{"formula": "YNi6Pd6", "sg": "No. 71", "xc": "r2SCAN", "Ni–Ni nearest-neighbor distance [Å]": 2.45, "nearest-neighbour Ni–Pd distance [Å]": 2.54, "nearest-neighbour Y–Pd distance [Å]": 2.91}
{"formula": "Co6Ge2C", "sg": "P4/mmm", "xc": "r2SCAN", "perceptual lightness L*": 78, "a* (CIELAB colour)": 0.00, "CIELAB b* (+ yellow, − blue)": 3, "CIELAB chroma": 3}
{"formula": "RbCoMnCl6", "sg": "No. 1", "xc": "r²SCAN+U+rVV10 shifted to the HSE06 gap", "calculated excess of the optical onset over the energy gap [eV]": 0.34, "direct absorption onset at α = 10 μm⁻¹ [eV]": 2.20, "α_direct at λ = 589 nm [per μm]": 0.020, "maximum theoretical PV efficiency for a 0.5-micrometer-thick absorber (direct absorption only) [%]": 18.3}
{"formula": "LiInF4", "sg": "No. 60", "xc": "r2SCAN", "effective mass of electrons along the crystallographic a axis [mₑ]": 0.57, "me*[001] [mₑ]": 0.59, "electron effective mass along [010] [mₑ]": 0.61}
{"formula": "zinc tungstate (ZnWO4)", "sg": "No. 14", "experiment": "ZnWO4 (wolframite, P2/c): bulk modulus 145 GPa", "xc": "r2SCAN", "slope of Eg versus pressure [meV/GPa]": -24.0, "calculated volumetric deformation potential of the energy gap [eV]": 4.37, "calculated change in the smallest direct energy gap per unit volumetric strain [eV]": 4.37, "hydrostatic bulk modulus [GPa]": 182}
{"formula": "TmNpO4", "sg": "R-3m", "xc": "r²SCAN shifted to the HSE06 gap", "long-wavelength limit of the optical refractive index n∞": 2.23, "optical dielectric constant": 4.97, "n(589 nm)": 2.33, "optical anisotropy Δn in the long-wavelength limit": 0.153, "birefringence value (Δn) at λ = 589 nm": 0.179, "Vd": 12}
{"formula": "Pd2Pt4Cu", "sg": "No. 12", "xc": "r2SCAN", "N(EF) [per eV per atom]": 1.26}
{"formula": "NaCl-type praseodymium monoxide", "xc": "r2SCAN", "elastic stiffness C11 [GPa]": 307, "elastic stiffness C12 [GPa]": 61.5, "elastic stiffness C44 [GPa]": 50.7}
{"formula": "ZrTaTe4", "sg": "No. 12", "xc": "r²SCAN+rVV10", "mean atoms-in-molecules (AIM) charge on Zr [e]": 1.67, "mean atoms-in-molecules (AIM) charge on Ta [e]": 1.38, "mean atoms-in-molecules (AIM) charge on Te [e]": -0.76}
{"formula": "Pd3Zn", "sg": "No. 139", "xc": "r2SCAN", "plasma energy ħω_p [eV]": 4.23, "rms band velocity at the Fermi level [×10⁵ m/s]": 4.27, "resistivity–mean free path product (ρλ) [×10⁻¹⁶ Ω m²]": 13.8, "smallest intraband plasma frequency [eV]": 3.78, "largest principal plasma frequency [eV]": 4.44, "ρ0λ along the best axis [×10⁻¹⁶ Ω m²]": 11.9}
{"formula": "Ba2Pd2Al", "sg": "No. 166", "xc": "r²SCAN+rVV10", "average Bader volume per Ba atom [Å^3]": 46.3, "average Bader volume per Pd atom [Å^3]": 27.5, "average Bader volume per Al atom [Å^3]": 11.9}
{"formula": "Zr3AuN", "sg": "No. 221", "xc": "r2SCAN", "number of electrons in occupied 4d states per Zr atom": 2.9, "DOS-weighted average of E − EF over occupied Zr 4d states [eV]": -2.44, "number of electrons in occupied 5d states per Au atom": 9.5, "DOS-weighted average of E − EF over occupied Au 5d states [eV]": -4.91, "number of electrons in occupied 2p states per N atom": 4.1, "DOS-weighted average of E − EF over occupied N 2p states [eV]": -5.27}